Computed values

When monoclinic La$_{4}$AuO$_{7}$ in C2/m, monoclinic is calculated with r²SCAN, the 44 component of the elastic stiffness tensor in Voigt notation is 30.7 GPa, the 55 component of the elastic stiffness tensor in Voigt notation is 52.6 GPa, the 66 component of the elastic stiffness tensor in Voigt notation is 75.8 GPa, the 15 component of the elastic stiffness tensor in Voigt notation is -14.2 GPa, the 25 component of the elastic stiffness tensor in Voigt notation is -13.7 GPa and the 35 component of the elastic stiffness tensor in Voigt notation is 19.8 GPa.

When trigonal manganese(II) hexacyanoruthenate(II) in P-31m, trigonal is calculated with r²SCAN, the 11 component of the elastic stiffness tensor in Voigt notation is 89.0 GPa, the 12 component of the elastic stiffness tensor in Voigt notation is 42.5 GPa, the 13 component of the elastic stiffness tensor in Voigt notation is 67.4 GPa, the 33 component of the elastic stiffness tensor in Voigt notation is 130 GPa, the 44 component of the elastic stiffness tensor in Voigt notation is 48.9 GPa and the 15 component of the elastic stiffness tensor in Voigt notation is -11.0 GPa.

When rhombohedral Ca$_{2}$PBr in R-3m, rhombohedral is calculated with r2SCAN+rVV10, the 11 component of the elastic stiffness tensor in Voigt notation is 84.0 GPa, the 12 component of the elastic stiffness tensor in Voigt notation is 23.3 GPa, the 13 component of the elastic stiffness tensor in Voigt notation is 21.9 GPa, the 33 component of the elastic stiffness tensor in Voigt notation is 61.5 GPa, the 44 component of the elastic stiffness tensor in Voigt notation is 23.1 GPa and the 14 component of the elastic stiffness tensor in Voigt notation is 1.5 GPa.

When monoclinic LaCuMnSe$_{3}$ in P2$_{1}$/m, monoclinic is calculated with r²SCAN, the 11 component of the elastic stiffness tensor in Voigt notation is 74.7 GPa, the 12 component of the elastic stiffness tensor in Voigt notation is 37.3 GPa, the 13 component of the elastic stiffness tensor in Voigt notation is 45.4 GPa, the 22 component of the elastic stiffness tensor in Voigt notation is 129 GPa, the 23 component of the elastic stiffness tensor in Voigt notation is 41.4 GPa and the 33 component of the elastic stiffness tensor in Voigt notation is 102 GPa.

We ran r²SCAN on Ca5Y3S8 in R-3m and found that its 11 component of the elastic stiffness tensor in Voigt notation is 138 GPa, its 12 component of the elastic stiffness tensor in Voigt notation is 35.8 GPa, its 13 component of the elastic stiffness tensor in Voigt notation is 48.8 GPa, its 33 component of the elastic stiffness tensor in Voigt notation is 124 GPa, its 44 component of the elastic stiffness tensor in Voigt notation is 63.2 GPa and its 14 component of the elastic stiffness tensor in Voigt notation is -18.4 GPa.

We ran r2SCAN+rVV10 on triclinic C$_{10}$H$_{22}$Cl$_{2}$N$_{2}$O$_{4}$ in P-1, triclinic and found that its 11 component of the elastic stiffness tensor in Voigt notation is 23.5 GPa, its 12 component of the elastic stiffness tensor in Voigt notation is 11.9 GPa, its 13 component of the elastic stiffness tensor in Voigt notation is 13.0 GPa, its 22 component of the elastic stiffness tensor in Voigt notation is 17.9 GPa, its 23 component of the elastic stiffness tensor in Voigt notation is 8.8 GPa and its 33 component of the elastic stiffness tensor in Voigt notation is 22.6 GPa.

When monoclinic SrAg$_{2}$SiF$_{8}$ in P2/m, monoclinic is calculated with r²SCAN, the 44 component of the elastic stiffness tensor in Voigt notation is 9.7 GPa, the 55 component of the elastic stiffness tensor in Voigt notation is 10.7 GPa, the 66 component of the elastic stiffness tensor in Voigt notation is 14.0 GPa, the 15 component of the elastic stiffness tensor in Voigt notation is -7.8 GPa, the 25 component of the elastic stiffness tensor in Voigt notation is -2.3 GPa and the 35 component of the elastic stiffness tensor in Voigt notation is -12.1 GPa.

When tetragonal NbSiO$_{4}$ in I4$_{1}$/amd, tetragonal is calculated with r²SCAN, the 11 component of the elastic stiffness tensor in Voigt notation is 400 GPa, the 12 component of the elastic stiffness tensor in Voigt notation is 46.9 GPa, the 13 component of the elastic stiffness tensor in Voigt notation is 141 GPa, the 33 component of the elastic stiffness tensor in Voigt notation is 571 GPa, the 44 component of the elastic stiffness tensor in Voigt notation is 117 GPa and the 66 component of the elastic stiffness tensor in Voigt notation is 15.7 GPa.

When monoclinic Ag$_{2}$CuPtO$_{4}$ in P2/m, monoclinic is calculated with r²SCAN, the 44 component of the elastic stiffness tensor in Voigt notation is 8.5 GPa, the 55 component of the elastic stiffness tensor in Voigt notation is 39.1 GPa, the 66 component of the elastic stiffness tensor in Voigt notation is 43.2 GPa, the 15 component of the elastic stiffness tensor in Voigt notation is 35.8 GPa, the 25 component of the elastic stiffness tensor in Voigt notation is 12.0 GPa and the 35 component of the elastic stiffness tensor in Voigt notation is 0.0 GPa.

We ran r2SCAN+rVV10 on triclinic C$_{7}$H$_{14}$Cl$_{2}$N$_{4}$O$_{2}$Zn in P-1, triclinic and found that its 45 component of the elastic stiffness tensor in Voigt notation is -0.2 GPa, its 46 component of the elastic stiffness tensor in Voigt notation is 1.7 GPa and its 56 component of the elastic stiffness tensor in Voigt notation is -2.2 GPa.

When triclinic hafnium titanate in P-1, triclinic is calculated with r²SCAN, the 45 component of the elastic stiffness tensor in Voigt notation is -17.6 GPa, the 46 component of the elastic stiffness tensor in Voigt notation is 28.4 GPa and the 56 component of the elastic stiffness tensor in Voigt notation is 6.9 GPa.

When monoclinic CaPt$_{2}$InSn in P2$_{1}$/m, monoclinic is calculated with r²SCAN, the 46 component of the elastic stiffness tensor in Voigt notation is -6.2 GPa.